Computed values

compound & space group & system & functional & remark & result \\
\hline
fluorinated Al$_2$O$_3$(0001) (α phase) with 5.1 terminal and 5.1 bridging F atoms/nm² & - & recoil ejection of Al from the surface, single MD trajectory, 24.94 eV outward normal recoil of Al (5 Al-O, 1 Al-F surface bonds, depth 3.24 Å below the top atom), cell area 1.37 nm², 0 K & r2SCAN molecular dynamics & - & kinetic energy of the Al along the normal (at 78.66 fs) 5.19 eV; kinetic energy of the Al along the normal (at 87.36 fs) 5.02 eV \\
amorphous In-Ga-Zn oxide (In:Ga:Zn = 10:1:1) & - & O atom (neighbours In at 2.04 Å (which has 5 O), In at 2.07 Å (5 O), In at 2.15 Å (6 O); 2.74 Å from the defect) at an O vacancy holding one H (charge -1; as H on metal; the missing O was bonded to 3 In and 1 Zn; nearest metals In at 2.1 Å, In at 2.1 Å, Zn at 2.2 Å, In at 2.6 Å and Zn at 3.7 Å) & HSE06 on r2SCAN geometries & such values missed their lab check; a learned potential made the glass; it may ionize in a larger cell; metals trap two of the electrons, and in HSE06 such forms are almost never as stable as charge +1; the sign means little, as η is near 1 & quadrupole coupling C_Q of ¹⁷O 4.75 MHz; field-gradient asymmetry η 0.98 \\
cubic cobalt silicide CoSi & P2$_1$3, #198 & $\mathrm{N_{i}}$ migration & PBEsol + harmonic transition-state theory on rescaled r2SCAN geometries and vibrations & not checked against measurements & log10 of the diffusivity in m²/s (100 °C) -18.2; log10 of the diffusivity in m²/s (400 °C) -13.1; log10 of the diffusivity in m²/s (800 °C) -10.8; activation energy of diffusion (Arrhenius slope at 400 °C) 0.85 eV; log10 of the diffusion prefactor D0 in m²/s (400 °C) -6.8 \\
amorphous indium gallium zinc oxide with an atomic ratio of In:Ga:Zn = 1:2:1 & - & In atom (bonded to 5 O; to 6 O without the defect; 2.20 Å from the defect) at an O vacancy holding two H (charge +2; as one H on metal and a hydroxyl; the missing O was bonded to 2 In, 1 Ga and 1 Zn; nearest metals Zn at 2.0 Å, In at 2.2 Å, In at 2.3 Å, Ga at 2.5 Å and In at 3.4 Å) & LAK on r2SCAN geometries & such values missed their lab check, which had only other elements; a learned potential made the glass & quadrupole coupling C_Q of ¹¹⁵In 217 MHz \\
zircon (ZrSiO$_4$) & - & substitutional Al on the Si site ($\mathrm{Al_{Si}}$), charge +1, spin 1, about C2 symmetry, nucleus: O with 1 Al at 1.79 Å and 2 Zr at 2.23 to 2.38 Å, with the most spin, mean of 2 alike & hybrid DFT (HSE06) & a lower, rearranged state exists & principal ¹⁷O hyperfine value (smallest in size) 37.5 MHz; principal ¹⁷O hyperfine value (middle in size) 39.7 MHz; principal ¹⁷O hyperfine value (largest in size) -148 MHz; core-polarization part of the isotropic ¹⁷O hyperfine coupling 53.2 MHz \\
wurtzite GaN co-doped with Zn (25% of cation sites) and Ge (25% of cation sites) & - & cell and ions relaxed to zero stress, single Ga$_{24}$Zn$_{12}$Ge$_{12}$N$_{48}$ SQS cell & DFT (LDA) & not checked against measurements & electromechanical coupling kt² 1.3 % \\
GeSe$_2$ in non-crystalline form & - & reaction Ge-Se + H2O → Ge-OH + H-Se of one molecule with one Ge-Se bond, one bond chosen as representative, 2.36 Å long, coordination 4 Se at the attacked Ge and 2 Ge at the leaving Se, angle at that Se 95° & r2SCAN+rVV10 & this method missed its lab check on reaction energies; a learned potential made the glass; other bonds change too & reaction energy (from the free gas and the empty glass, negative if favourable) 0.33 eV \\
N2 O1 Si2 & - & silicon recoil atom, sinoite-type lattice with c < b < a, bonded to 3 N, 1 O, 200-atom cell at 0 K, recoil direction about 3° from [100] and 59° from a bond to a neighbour, its line 1.5 Å off the N atom 0.9 Å ahead, one trajectory, recoil energy 51.4 eV & PBEsol on r2SCAN geometries & not checked against measurements & potential energy over the perfect crystal's (at the trajectory's highest frame) 36.03 eV \\
dissociation of [Bi(C$_4$H$_5$O$_6$)(H$_2$O)$_7$]²⁺ into [Bi(C$_4$H$_4$O$_6$)(H$_2$O)$_5$]⁺, H⁺ and 2 H$_2$O in water & - & ligand, in any protonation state: L-tartrate & ωB97M-V/C-PCM//B3LYP-D4 with no outer waters and a literature proton hydration energy & the same calculation in ωB97M-V/SMD missed its lab check & pKa at 25 °C -8.7 \\
monoclinic HfO2 & P21/c & Pd on Hf's site, charge +1, spin 1/2, about C1 symmetry, nucleus: Hf with 7 O at 2.03 to 2.33 Å, 2.33 Å from the atom with the most spin & r2SCAN on HSE06 geometries & hardly checked against measurements for such a metal; the isotropic part lacks core polarization & isotropic ¹⁷⁷Hf hyperfine coupling a -12.3 MHz; axial ¹⁷⁷Hf hyperfine coupling b (A∥ = a + 2b) -0.57 MHz \\
SiOₓ glass (x = 1.75, simulated as Si$_{40}$O$_{70}$) & - & one N2 molecule, at one cell's bottleneck, in a ring of 7 Si and 7 O atoms, centred 1.9 Å from the nearest atom of the undisturbed glass, closest contact N to O 2.51 Å & r2SCAN+rVV10 & the glass is a bond-switching model & length of the hop over the barrier 7.3 Å; largest net move of an atom of the glass in the hop over the barrier 0.1 Å; barrier of that single hop from its shallower side (at coarser settings) 1.42 eV; barrier of that single hop from its deeper side (at coarser settings) 1.48 eV \\
amorphous indium gallium zinc oxide with an atomic ratio of In:Ga:Zn = 2:1:2 & - & In atom (with a share of the trapped electrons; neighbours O at 2.28, 2.29, 2.34 and 2.42 Å; H at 2.30 Å; nearest metal Zn at 2.81 Å; 1.68 Å from the defect) at an O vacancy with one H 2.1 Å away (charge -1; as H on metal; the missing O was bonded to 3 In and 1 Zn; the metals nearest to the vacant site are Zn at 1.7 Å, In at 1.7 Å, In at 2.1 Å, In at 2.6 Å and Zn at 3.6 Å) & HSE06 on r2SCAN geometries & such values missed their lab check, which had only other elements; a learned potential made the glass; it may ionize in a larger cell; metals trap two of the electrons, and in HSE06 such forms are almost never as stable as charge +1 & quadrupole coupling C_Q of ¹¹⁵In -249 MHz; field-gradient asymmetry η 0.36 \\
cubic Si & Fd-3m, #227 & Mn_Si at the perfect screw dislocation, Burgers vector 1/2⟨110⟩, line along ⟨110⟩, core structure: glide set, reconstructed with a double period, one defect per 15.4 Å of line & dielectric-dependent r2SCAN hybrid on r2SCAN geometries & the same calculation in r2SCAN missed its lab check & binding energy to the dislocation (positive if they attract, charge 0) 1.46 eV \\
a 6-atom Bi cluster on bare ZrN(100) & - & unreacted with the surface & r2SCAN+rVV10 & this method missed its lab check; the program warned about an electronic state; the flat form isn't level & energy of the heaped or upright form less the flat-lying form 0.20 eV \\
bare Ge(100), with buckled dimers (p(2×2)) & - & O atom (bonded to C and Si, and to Ge of the surface) of intact adsorbed SiMe3(OMe), coverage 0.78 per nm² & PBEsol ΔSCF on r2SCAN+rVV10 geometries & its lab check passed, but had no case like this & core-level O 1s binding energy (from the vacuum level of the adsorbate-free surface, calibrated to one measured line) 537.90 eV \\
hexagonal molybdenum phosphide MoP & P-6m2, #187 & suspended (11-20)-oriented film, 1.13 nm in thickness,, 7 atomic planes, ordered array of 5.6 F adatoms per nm² on the upper surface & PBEsol on rescaled r2SCAN geometries & functionals differ widely on its moments & largest atomic magnetic moment 0.00 μB \\
Co substituting for Al at the Σ5 (210)[001] symmetric tilt grain boundary in CsCl-type RuAl & - & 0.84 solute atoms per nm² & LDA + Landauer transport & the same calculation in r2SCAN missed its lab check on pure metals' clean boundaries; what a magnetic solute adds depends strongly on the functional; the functionals differ on the solute's moment; may not be converged & specific resistance added to the clean boundary's 0.060 fΩ m²; specific resistance 1.74 fΩ m²; mean electron reflection probability 70.0 %; Landauer conductance per area 0.4019 ×10¹⁵ S/m² \\
a-SiO$_2$ with 4.1 F/nm² & - & ligand transfer F* + AlH(CH3)2 → H* + AlF(CH3)2, which hands H to a top Si atom (originally bonded to 3 O and 1 F), 1.45 nm² surface cell & r2SCAN+rVV10 & one patch of a glass that a learned potential made; the surface is metastable, as it has a lower form & length of the new H-Si bond in the product 1.46 Å \\
free-standing ZrO$_2$ slab (parent phase: monoclinic P21/c, orientation: (001), cation layers: 6) & - & 2×1 surface cell, unpassivated surfaces, 1 Ba_Zr and 1 V_O per 54 Å² supercell, dopants in the first (outermost) cation layer & LDA on r2SCAN+rVV10 geometries & the same calculation in r2SCAN+rVV10 missed its lab check; the doped film is only metastable with the dopants in the middle & segregation energy from the film's middle (negative if favorable) -2.784 eV per Ba \\
reaction Zr(Cp)* → Zr* + (Cp)* on Al-terminated D023-ZrAl3(110) & - & - & RPBE//rev-vdW-DF2 & - & activation barrier from the adsorbed reactant 2.55 eV \\
interstitial oxygen near the interface between amorphous SiO$_2$ and the underlying amorphous InGaZnO$_4$ & - & amorphous SiO$_2$ layer, 1.8 Å away from interface 1, bonded to 2 silicon atom(s) when the charge is +2 and 2 when it is -2 & TASK & one site in one model; includes a wider rearrangement of the stack; the defect moves or rebonds away from this site; not converged with the cell's size; an unsure charge correction; its depth differs with its charge; the same calculation in HSE06 missed its lab check & transition level above valence band of amorphous InGaZnO4 (+2/0) 0.15 eV \\
amorphous Ga-Zn oxide (Ga:Zn = 2:1) & - & O atom (bonded to 2 Ga and 1 Zn; 3.34 Å from the defect) at interstitial H (charge -1; as H on metal; nearest metals Ga at 1.6 Å, Zn at 2.1 Å, Zn at 2.8 Å, Ga at 2.9 Å and Zn at 3.5 Å) & LAK on r2SCAN geometries & such values missed their lab check; a learned potential made the glass; usually not the lowest form at this charge; includes a lasting rearrangement of the glass & quadrupole coupling C_Q of ¹⁷O 3.15 MHz \\
cubic hafnium nitride HfN & Fm-3m, #225 & freestanding [100]-oriented nanowire, 0.62 nm in diameter,, 12 atoms per unit cell, composition Hf$_6$N$_6$ & PBEsol on rescaled r2SCAN geometries & - & density of states at the Fermi level 0.416 states/(eV atom) \\
Ge-H bond of GeH$_3$-H broken by aqueous OH⁻ in the presence of N(CH$_3$)$_4$⁺ & - & 1 M pre-complexed etchant, +3 explicit H2O, associative route & ωB97M-V/SMD//B3LYP-D4 & this method missed its lab check; rough, as its top isn't a saddle; ωB97M-V's barriers for Ge and SiGe are far above those from measured etch rates & Gibbs energy barrier at 25 °C (largest rise from the reactants or any minimum reached first) 112.4 kJ/mol; log10 of the Eyring rate per bond in s⁻¹ (25 °C, 1 mol/L of preassociated etchant) -6.9 \\
gallium zinc oxide (amorphous, 5 Ga per 1 Zn) & - & O atom (bonded to 2 Ga and 1 Zn; 2.97 Å from the defect) at interstitial H (charge -1; as H on metal; nearest metals Ga at 1.6 Å, Zn at 2.2 Å, Zn at 2.8 Å, Ga at 2.9 Å and Ga at 3.0 Å) & LAK on r2SCAN geometries & such values missed their lab check; a learned potential made the glass; usually not the lowest form at this charge & quadrupole coupling C_Q of ¹⁷O 5.27 MHz \\
Si•(Si₂Ge) dangling bond near the HfO$_2$/SiO$_2$/Si$_{0.75}$Ge$_{0.25}$(001) interface with the Si$_{0.75}$Ge$_{0.25}$ held to the Si in-plane lattice & - & 0.4 Å into the Si0.75Ge0.25 from interface 1, the upper (001) face of Si0.75Ge0.25 against SiO2, total charge 0, reaction: Si-H + HF → Si-F + H2 & HISS + transition-state theory with a kT/h prefactor & one path at one site in one model; the molecule starts bonded to another atom; not checked against measurements & log10 of the zero-point-corrected forward rate per second (at 125 °C) -17.1; log10 of the zero-point-corrected forward rate per second (at 400 °C) -4.6 \\
ordered Hf$_{0.5}$Zr$_{0.5}$O$_2$ & Pc, #7 & Al–W complex ($\mathrm{Al_{Zr}}$–$\mathrm{W_{Hf}}$), ferroelectric orthorhombic phase with alternating (001) planes of Hf and Zr, q = -2, S = 3/2, near-C1 symmetry & DD-PBE0 on HSE06 geometries & - & net spin on all the Al atoms 0.01 electrons; net spin on all the Hf atoms 0.04 electrons; net spin on all the O atoms 0.63 electrons; net spin on all the W atoms 2.18 electrons; net spin on all the Zr atoms 0.14 electrons \\
gas-phase dissociative ionization e⁻ + LaCp2Br → LaCp2 + Br⁺ + 2 e⁻ & - & - & B2GP-PLYP-D3(BJ)//ωB97X-D3(BJ) & not checked against measurements & thermochemical threshold energy at 0 K 16.54 eV \\
4H-SiC & P63mc & vanadium (V, which isn't a vacancy) on Si's site next to a vacancy of C, 4H polytype, charge 0, spin 1/2, on the hexagonal site of C and the hexagonal site of Si, about Cs symmetry, nucleus: V with 3 C at 2.05 Å, part of the defect and with the most spin & r2SCAN on HSE06 geometries & - & net spin on the atom (in its Voronoi cell) 1.110 electrons \\
TiO$_2$ (α-PbO$_2$ prototype, 16 f.u.) with 3 P-for-Ti and 1 Li-for-Ti substitutions & - & most stable of the configurations tested, unstressed & DFT (LDA) & the same calculation in r2SCAN+rVV10 missed its lab check; the rutile cell can't hold a distortion that may lower it; the α-PbO2-type cell is partly reconstructed; these methods wrongly put other TiO2 phases below rutile; the α-PbO2-type cell's phonons weren't tested & energy relative to the rutile phase -35.9 meV per formula unit \\
SiO2 on the polar faces of 4H-SiC & - & C atom (bonded to 1 H at 1.09 Å and 3 Si at 1.99 to 2.01 Å; 3.7 Å from the defect's centre; 0.5 Å into the amorphous SiO2 from the interface at the Si face (0001) of 4H-SiC) at an O vacancy (charge 0; 2.7 Å into the amorphous SiO2 from the interface at the Si face (0001) of 4H-SiC) in a stack & hybrid DFT (HSE06) & one small model of the interface & intrinsic-atomic-orbital (IAO) charge of C (ground state) -0.79 e \\
Ta(110) (clean surface) & - & C atom (bonded to 3 F and C; one of 2 alike) of intact adsorbed hexafluoroacetylacetone (enol), coverage 0.81 × 10¹⁴ cm⁻² & PBEsol ΔSCF on r2SCAN+rVV10 geometries & its lab check passed, but had no case like this & core-level C 1s binding energy (from the Fermi level, calibrated to one measured line) 291.43 eV \\